Calculated properties

Crystal, Space group, Method, Bulk elastic modulus [GPa]
MoAg4, I4/mmm, EAM (force field), 109